r²SCAN gives ordered Rb₀.₇₅K₀.₂₅BiO₃ (#123) a net magnetization of 0.00 μ_B/atom.
r²SCAN gives Ti₂SiC₃ (#160) (remark: the magnetic order is undecided) a net magnetization of 0.04 μ_B/atom.
r²SCAN gives TiWSi4 (P4/mmm) a net magnetization of 0.00 μ_B/atom.
HSE06 gives Zn₂TlK₃Si₂Te₈ (#16) a net magnetization of 0.00 μ_B/atom.
r2SCAN+rVV10 predicts that CuAu-ordered InAlAs2 (P-4m2) has a net magnetization of 0.00 μ_B/atom.
r2SCAN+D4 gives ScPTe (P4/nmm) a net magnetization of 0.00 μ_B/atom.
r2SCANh predicts that HgSn2As2 (Pnnm) has a net magnetization of 0.00 μ_B/atom.
r²SCAN gives CaC₆ (#65) a net magnetization of 0.00 μ_B/atom.
r2SCAN+U predicts that VY₂O₅ (#15) (remark: the magnetic order is undecided) has a net magnetization of 0.12 μ_B/atom.
HSE06 gives o-P₂O₅ a net magnetization of 0.00 μ_B/atom.
r²SCAN gives Cu₁₆O₇ (#217) a net magnetization of 0.00 μ_B/atom.
PBEsol gives Au₂K (#227) a net magnetization of 0.00 μ_B/atom.
r2SCAN+rVV10 predicts that Tl2SnTeS2 (Pnma) has a net magnetization of 0.00 μ_B/atom.
HSE06+D3 gives PbCs₂O₃ (#63) a net magnetization of 0.00 μ_B/atom.
r²SCAN predicts that HgSiN₂ (#122) has a net magnetization of 0.00 μ_B/atom.
r2SCAN+rVV10 gives TiP₂O₇ (#32) a net magnetization of 0.00 μ_B/atom.